Calculated properties

crystal, symmetry, case, functional, remark, result
the reaction CH3CH(CH3)CH3* → CH3C(CH3)CH3* + H* on Al/Ru-terminated RuAl(110), -, -, RPBE//rev-vdW-DF2, not checked against measurements, reaction energy for separately adsorbed reactants and products 0.70 eV
single nickel atom on the (100) face of iridium, -, -, transition-state theory on RPBE with r2SCAN+rVV10's prefactor, "the same calculation in r2SCAN+rVV10 missed its lab check on barriers; functionals disagree on its spin; the prefactor is assumed, and may be tenfold off", rate constant kex(25 °C) per path for exchange with a surface atom 5.7e-08 s⁻¹; rate constant kex(100 °C) per path for exchange with a surface atom 0.00055 s⁻¹; rate constant kex(250 °C) per path for exchange with a surface atom 19 s⁻¹; rate constant kex(400 °C) per path for exchange with a surface atom 6300 s⁻¹
amorphous In-Ga-Zn oxide (In:Ga:Zn = 10:1:1), -, "O atom (bonded to 3 In and 1 Ga; 3.32 Å from the defect) at an O vacancy (charge 0; the missing O was bonded to 2 In, 1 Ga and 1 Zn; nearest metals In at 1.4 Å, Ga at 1.7 Å, In at 2.5 Å, Zn at 2.6 Å and In at 3.5 Å)", HSE06 on r2SCAN geometries, such values missed their lab check; a learned potential made the glass, ¹⁷O NMR quadrupolar coupling parameter C_Q 3.56 MHz
an In vacancy near the interface of Al2O3 on As-terminated In0.5Ga0.5As(001), -, "2.3 Å into the In0.5Ga0.5As from interface 2, the lower As-terminated (001) face of In0.5Ga0.5As against Al2O3, at a site bonded to 4 As", HSE06 hybrid DFT, one site in one model; the defect moves or rebonds away from this site, "net spin polarization N↑ − N↓ in charge state 0 1 μB; shortest As-As distance across the vacancy in charge state 0 2.48 Å; largest atomic Hirshfeld spin population, on Ga, charge state 0 0.36 μB"
wurtzite BeO, P63mc, "B on Be's site next to B on Be's site, charge -2, C1 symmetry, local vibrational mode: the 2nd highest of 2", r2SCAN meta-GGA, "its lab check passed, but had no case like this", "Δω_harm (¹¹B → ¹⁰B, both defect B atoms) 29.6 1/cm; harmonic wavenumber shift Δν for ¹⁸O-for-¹⁶O substitution at one oxygen atom 1.39 Å from the defect's boron -18.7 1/cm"
zinc-blende InP, F-43m, "Mg on In's site next to a vacancy of P, charge +1, spin 1/2, about C3v symmetry, nucleus: P with 4 In at 2.52 to 2.59 Å, 2.52 Å from the atom with the most spin, mean of 3 alike", HSE06 hybrid DFT, this charge is never the stable one; the isotropic part lacks core polarization, ³¹P HFC Axx (principal value of smallest magnitude) 5.91 MHz; middle principal phosphorus-31 HFC value by magnitude 7.21 MHz; ³¹P HFC Azz (principal value of largest magnitude) 34.7 MHz
bare TiN(100), -, "ordered monolayer of the phosphonic acid C11H26NO3P (R-PO(OH)2 → RPO3H* + ½ H2, R = 11-aminoundecyl), 3.2 molecules per nm², 2 per cell", rev-vdW-DF2, this kind of calculation missed its lab check; such tilts were far too large, mean tilt angle θ of the tails relative to the surface normal 56 °
Ti(0001) with 3.4 I per nm² on its terrace, -, "etch step *TiI2 + *I → TiI3(g) (the Ti is an adatom, and takes I from the terrace), 1.19 nm² cell", RPBE//r2SCAN+rVV10, not checked against measurements; its electronic state is in doubt; r2SCAN+rVV10's magnetism here may be an artefact; the open-shell product is less sure; the product is barely a minimum, desorption energy (E_des) of the gas-phase product 3.29 eV
one adsorbed Ta atom on a (100)-oriented Cu substrate compressed by 3% along both in-plane directions, -, -, DFT (PBEsol), the same calculation in r2SCAN+rVV10 missed its lab check on metal adatoms; functionals disagree on its spin, adsorption energy referenced to the isolated gas-phase atom (negative if bound) -5.209 eV
a (101) superlattice of rutile TiO2 and HfO2, -, "1 and 3 cation planes in turn, stress-free, space group Pc", r2SCAN+rVV10, not checked against measurements, theoretical bandgap energy 3.0 eV
zinc-blende Si₀.₅Ge₀.₅, -, "Sb on the Si site next to F in an interstitial position (Sb_{Si}–Fᵢ), an ordered alloy, charge 0, Cs symmetry, local vibrational mode: the 3rd highest of 5 found about its light atoms, in a phonon gap", r2SCAN meta-GGA, "the defect has a further local mode, which wasn't calculated", fraction of the mode's kinetic energy on a nearby Ge atom (4th largest contribution among 4 such atoms) 0.02; vibration angle of the defect's F atom from a ⟨111⟩ direction 9 °
monoclinic hafnia, #14, "Nb on the Hf site next to Sn on the Hf site (Nb_{Hf}–Sn_{Hf}), q = -2, S = 1/2, approximately C1 symmetry", PBEsol on HSE06 geometries, -, total spin-up minus spin-down population of the Hf atoms 0.10 electrons; total spin-up minus spin-down population of the Nb atoms 0.67 electrons; total spin-up minus spin-down population of the O atoms 0.24 electrons; total spin-up minus spin-down population of the Sn atoms 0.00 electrons
amorphous SiO₂ with 4.1 OH groups/nm², -, "F atom (in F2Ge; bonded to Ge; one of 2 alike) of the adsorbed product of the step O-H* + O-GeF3* → (O)2GeF2* + HF (earlier: GeF4 binds at O-H and loses F as HF), surface coverage 0.69 nm⁻²", r2SCAN+rVV10, "one small patch, and a learned potential made the glass; the surface is metastable, as it has a lower form; the product may have lower forms", F–Ge bond length 1.69 Å; vertical position with respect to the top non-H surface atom prior to adsorption 2.0 Å
"In-Ga-Zn oxide (amorphous, 3:2:1 metal atomic ratio)", -, "O atom (bonded to 1 In and 2 Ga; to 3 In and 1 Ga without the defect; 2.72 Å from the defect) at an O vacancy holding one H (charge -1; as H on metal; the missing O was bonded to 2 In and 2 Ga; nearest metals Ga at 1.6 Å, Ga at 1.7 Å, In at 2.5 Å, In at 2.9 Å and In at 3.5 Å)", r2SCAN meta-GGA, "such values missed their lab check; a learned potential made the glass; metals trap two of the electrons, and in HSE06 such forms are almost never as stable as charge +1; includes a lasting rearrangement of the glass", ¹⁷O NMR quadrupolar coupling parameter C_Q 4.12 MHz; electric field gradient asymmetry parameter 0.84
amorphous In-Ga-Zn oxide (In:Ga:Zn = 1:4:1), -, "O atom (of a hydroxyl; neighbours Ga at 2.02 Å (which has 5 O), Zn at 2.04 Å (3 O), In at 2.29 Å (6 O); H at 0.974 Å; 0.97 Å from the defect) at interstitial H (charge -1; as a hydroxyl; nearest metals Zn at 2.3 Å, Ga at 2.3 Å, In at 2.5 Å, Ga at 2.8 Å and Ga at 3.0 Å)", r2SCAN meta-GGA, "not checked against measurements; a learned potential made the glass; metals trap two of the electrons, and in HSE06 such forms are almost never as stable as charge +1; without the cell's charged background, about 0.2 eV higher per unit of positive charge; with the core hole its sign may differ", initial-state O 1s binding energy relative to the average for oxygen in the defect-free film 0.89 eV; defect-induced initial-state shift in the O 1s binding energy of the same atom 0.63 eV
Re on Ru's site in amorphous Ru80P20, -, mean over sites, PBEsol on r2SCAN geometries, not checked against measurements; a learned potential made the glass, E_sub (vs. bulk Re and bulk Ru) -0.15 eV